Simulation summary

## reaction Mo((CH3)3CN)2Cl2* + Al* → Mo((CH3)3CN)2Cl* + AlCl* on Mo(110)
harmonic transition-state theory on r²SCAN+rVV10//rev-vdW-DF2 results
remark: the same calculation in rev-vdW-DF2 missed its lab check on barriers; the barrier may be far too high, as the path may not begin at the reactant's lowest pose; an earlier saddle may be higher
lg(k_f/s⁻¹) at 200 °C, site-normalised, unit coverages: 6.9
lg(k_f/s⁻¹) at 300 °C, site-normalised, unit coverages: 7.9
lg(k_f/s⁻¹) at 400 °C, site-normalised, unit coverages: 8.6
log10 of the reverse rate constant in s⁻¹ at 300 °C, per site at unit coverages: 8.3

## PF3* dissociation to PF2* + F* at the (111) surface of iridium
harmonic transition-state theory on RPBE//rev-vdW-DF2 results
base-10 logarithm of the forward reaction rate constant in s⁻¹ at 200 °C: -3.5
base-10 logarithm of the forward reaction rate constant in s⁻¹ at 300 °C: -0.7
base-10 logarithm of the forward reaction rate constant in s⁻¹ at 400 °C: 1.3
log10 of the reverse rate constant in s⁻¹ at 300 °C, per site at unit coverages: 4.9
log10 of the reactive sticking coefficient at 300 °C: -6.5